Computed values

The tungsten interstitial in zincblende zinc telluride was studied in DD-RSH-CAM (remark: a lower state may be missing; this method missed its lab check), where its highest stable charge state equals 3 e and its lowest value of q among the stable charge states equals -2 e.
A sulfur dopant on a fluorine site in rutile magnesium fluoride was studied in DD-RSH-CAM (remark: a lower state may be missing; the carriers may be the host's own; a charge may not be stable; a further charge may be stable; this method missed its lab check), where its highest stable charge state equals 5 e.
Within r2SCAN with HSE06 band edges, P on N's site in β-Si3N4 in P63/m (on the 6h site with 3 Si neighbours at a mean 1.74 Å) (remark: a charge may not be stable; a further charge may be stable; the carriers may be the host's own) is found to have a highest stable charge state of 2 e.
Within DD-RSH-CAM, the tantalum interstitial in cubic yttria in Ia-3 (remark: a lower state may be missing; a further charge may be stable; this method missed its lab check) is found to have a highest stable charge state of 5 e and a lowest value of q among the stable charge states of -1 e.
Within DD-RSH-CAM, a tungsten dopant on a lanthanum site in hexagonal lanthana (remark: a further charge may be stable) is found to have a highest stable charge state of 3 e and a lowest value of q among the stable charge states of -3 e.
Within DD-RSH-CAM, the chlorine interstitial in zincblende indium antimonide (remark: a lower state may be missing; this method missed its lab check) is found to have a highest stable charge state of 1 e and a lowest value of q among the stable charge states of 0.00 e.
Within r2SCAN with HSE06 band edges, Ga on Ge's site in zinc-blende GeSi in F-43m (remark: this method missed its lab check) is found to have a highest stable charge state of 0.00 e and a lowest value of q among the stable charge states of -1 e.
Within DD-RSH-CAM, an yttrium dopant on a barium site in tetragonal BTO in P4mm (remark: the perfect host is probably unstable at 0 K; a further charge may be stable; this method missed its lab check) is found to have a highest stable charge state of 1 e and a lowest value of q among the stable charge states of 0.00 e.